Simulation summary

Formula	Space group	Case	Functional	Remark	Result
orthorhombic CSi4	Imm2, #44	+4.5% biaxial strain in the (001) plane, other dimensions held	r²SCAN	-	energy relative to the unstrained cell 52.88 meV/atom; mean in-plane stress, positive in tension 11.05 GPa
chalcopyrite silver aluminum selenide	-	+0.5% biaxial strain in the (001) plane	r²SCAN	-	energy relative to the unstrained cell 0.195 meV/atom; mean in-plane stress, positive in tension 0.258 GPa
monoclinic In4BAs3Sb2	Cm, #8	+2% biaxial strain in the (001) plane, other dimensions held	PBEsol	-	energy relative to the unstrained cell 8.179 meV/atom; mean in-plane stress, positive in tension 2.388 GPa
triclinic Sb2S7	P-1, #2	-3% biaxial strain in the (001) plane	rev-vdW-DF2	-	energy relative to the unstrained cell 6.326 meV/atom; mean in-plane stress, positive in tension -1.311 GPa
Ba3Mn2FeO9	P3m1	-0.75% biaxial strain in the (0001) plane	MACE-MPA-0 (machine-learned potential)	doubtful	energy relative to the unstrained cell 1.218 meV/atom; mean in-plane stress, positive in tension -2.030 GPa
tetragonal Sr-Ag compound Sr5Ag	P4/mmm, #123	+2% biaxial strain in the (100) plane	HISS	doubtful	energy relative to the unstrained cell 3.872 meV/atom
hexagonal Mg2Ni	P6222	+2.25% shear strain between [11-20] and [1-100]	EAM (force field)	-	energy relative to the unstrained cell 0.528 meV/atom; shear stress 0.394 GPa
rhombohedral Hg2Mg3SSe4	R3m, #160	+1.6% uniaxial strain along [0001]	PBEsol	-	energy relative to the unstrained cell 1.205 meV/atom; uniaxial stress, positive in tension 0.940 GPa